{"formula": "HoCu3Mn4O12", "sg": "Im-3", "xc": "r2SCAN", "mean spins with what they induce (Mn) [μB]": 2.49}